According to r²SCAN+rVV10, the reaction NH2* + H* → NH* + H2(g) (elimination from an adsorbed fragment; the group's H leaves with the other site's H) at two bonded surface atoms (Al-NH2 and N-H) on otherwise adsorbate-free AlN(10-10) surface (1.23 nm² cell) (remark: not checked against measurements; a structure isn't fully relaxed; other bonds change too; the path's product lies well above the lowest; the surface rearranged as it relaxed) has a reverse reaction barrier relative to the adsorbed product state of 1.03 eV. According to LC-ωPBE-D3(BJ)/SMD//B3LYP-D4, the aqueous cleavage of the Ge-Ge bond of Ge(OGeH3)3-GeH3 (a cluster model of germanium under its native oxide) by HF (3 further explicit waters, etchant at 1 mol/L, associative path) (remark: this method missed its lab check) has a free energy of the product complex with respect to the isolated reactants at 25 °C of 15.1 kJ/mol. According to r²SCAN+rVV10, SiMeCl3 adsorbed on Si(111), with one H on each top Si atom (coverage 0.87 per nm², intact) has a distortion energy of the surface on adsorption of 0.00 eV, an E(adsorbate in adsorbed geometry) − E(relaxed free adsorbate) of 0.00 eV, a ΔE_int of the deformed adsorbate and slab of -0.27 eV and a dispersion component of the adsorption energy from the nonlocal correlation functional of -0.22 eV. According to ωB97X-D3(BJ), the transition state of the gas-phase ligand exchange Ta(CH3O)5 + AlCl3 → Ta(CH3O)4Cl + Al(CH3O)Cl2 (singlet path, step 1 of 2) has a d(Al–O) for the bond formed by the reaction of 1.83 Å and an Al–O Mayer BO (bond made in the reaction) of 0.67. According to r²SCAN+rVV10, layered hexagonal ZnO co-doped with 8.33 cat% Na and 8.33 cat% Al, held flat (stress-free, one quasi-random Zn40Na4Al4O48 cell) (remark: not checked against measurements) has a lattice constant a of 3.436 Å and a c-axis length of 4.374 Å. According to one-shot HSE06 on r²SCAN+rVV10 orbitals and geometries, a free-standing (001) film of 6 cation layers cut from monoclinic (P21/c) HfO2 (2×1 cell, bare, doped with 2 Dy for Hf and 1 O vacancy per 53 Å² cell, dopants in the outermost cation layer) (remark: the same calculation in r2SCAN+rVV10 missed its lab check) has a Dy dopant segregation energy referenced to the mid-film position, negative for favorable segregation of -0.926 eV per Dy. At the r²SCAN on r²SCAN+rVV10 geometries level, a Si atom (in Cl3Si; bonded to 3 Cl, and to O of the surface) of the adsorbed product of the step O-H* + SiCl4 → O-SiCl3* + HCl on Ge(100)(2×1) with 0.5 ML OH and 0.5 ML H paired on each dimer, with OH confined to one side of the row (coverage 0.78 per nm²) (remark: the product may have lower forms) shows a ground-state Bader charge of Si of 3.00 e, an atoms-in-molecules (AIM) charge on Si with the core vacancy present and its charge counted of 2.63 e and an adsorbate Bader electron gain in the core-hole state (overstates charge transfer) of 0.33. At the r²SCAN ΔSCF on r²SCAN+rVV10 geometries level, an N atom (in a molecule with no bond to the surface; bonded to 2 C and Ti; accepting an H bond from N; one of 4 alike) of intact adsorbed Ti(NMe2)4 on NH2/NH-terminated β-Si3N4(0001) with 6.0 NH2 nm⁻² and 6.0 NH nm⁻² (coverage 0.67 per nm²) (remark: its lab check passed, but had no case like this) shows a N 1s binding energy (referenced to the vacuum level of the adsorbate-free surface, calibrated to one measured line) of 402.18 eV, a N 1s binding energy shift relative to the substrate peak of 1.76 eV, an initial-state contribution to the N 1s core-level shift relative to the substrate peak of 1.60 eV and a final-state (screening) contribution to the N 1s binding energy shift from the substrate line of 0.16 eV. At the GGA-PBEsol level, the band of the symmetric Si-Cl stretch of Cl bonded to Si (mixed with the Si-Si stretch of Si bonded to three Cl and Si; the highest in wavenumber of 3 such; one mode per cell) at the reacting site after the step O-H* + Si2Cl6 → O-Si(SiCl3)Cl2* + HCl (SiCl3 = trichlorosilyl) on amorphous InGaZnO4 with a surface OH density of 6.9 nm⁻² (1.2 nm² cell) (remark: one small patch, and a learned potential made the glass; the product may have lower forms) shows a mean length of the bonds involved in the stretch of 2.058 Å. According to r²SCAN on HSE06 geometries, Al on Hf's site next to Nb on Hf's site in monoclinic HfO2 (space group P21/c) (charge +1, spin 1/2, about C1 symmetry, nucleus: O with 3 Hf at 2.03 to 2.16 Å, 2.76 Å from the atom with the most spin) (remark: a lower, rearranged state exists; in a test radical the isotropic part was over 25% off the all-electron value) has an isotropic hyperfine interaction with the oxygen-17 nucleus of -11.4 MHz and an anisotropic ¹⁷O hyperfine coupling constant b (A∥ = a + 2b) of -9.56 MHz. According to BEEF-vdW on rev-vdW-DF2 geometries, an ordered monolayer of the thiol C6H6S (R-SH → RS* + H*, R = phenyl, H* on a surface anion) on clean (10-10) facet of GaN (2.43 molecules per nm², 2 per cell) (remark: this kind of calculation missed its lab check; such changes were mostly too negative) has a coating-induced work function change Δφ from the vacuum level shift under flat-band conditions of -0.60 eV. At the r²SCAN with semicore states level, an O atom (bonded to 3 In at 2.11 to 2.18 Å) in amorphous indium gallium oxide with an atomic In:Ga ratio of 2:1 (defect-free, quenched sample 7) (remark: such values missed their lab check; a learned potential made the glass) shows a C_Q(¹⁷O) of 5.98 MHz. At the r²SCAN+rVV10 level, a gain peak (mostly the bend of CH bonded to two C and Ru) in the infrared difference spectrum (after less before, reacting groups only, field normal to the surface, 20 cm-1 line width) of the step O-H* + RuCpEt(CO)2 → O-Ru(C5H5)(CO)2* + C2H6 on OH-terminated α-cristobalite SiO2(101) with 4.9 single Si-OH groups per nm² (1.6 nm² cell) (remark: not checked against measurements; the product may have lower forms) shows an IR intensity gained per cell (single-line equivalent at equal height) of 6.3 km/mol. At the ωB97M-V//ωB97X-D3(BJ) level, the gas-phase dissociation Se(tBu)2⁺ → Se(tBu)⁺ + tBu (remark: not checked against measurements) shows a dissociation energy (T = 0 K) of 3.08 eV. According to harmonic transition-state theory on r²SCAN+rVV10//rev-vdW-DF2, the reaction Mo((CH3)3CN)2Cl2* → Mo((CH3)3CN)2Cl* + Cl* on Mo(110) precovered with 2.3 (CH3)3CN per nm² (1.75 nm² cell) (remark: the same calculation in rev-vdW-DF2 missed its lab check on clean surfaces' barriers; it may split as it lands; the saddle has no imaginary mode on a rigid slab; may be too fast, as any rise to the separated fragments isn't counted) has a 200 °C forward rate constant, log10(k/s⁻¹) of 10.4, a 300 °C forward rate constant, log10(k/s⁻¹) of 10.9 and a 400 °C forward rate constant, log10(k/s⁻¹) of 11.2. At the PBEsol ΔSCF on r²SCAN geometries level, C on As's site next to O on As's site in zinc-blende AlAs (space group F-43m) (charge 0, atom: Al with 1 C at 1.94 Å and 2 As at 2.45 Å, 1.9 Å from the defect) (remark: such values missed their lab check, which had only other elements; one k-point can split like atoms by about 0.3 eV) shows an Al 2p binding energy shift with respect to the pristine bulk of 0.48 eV.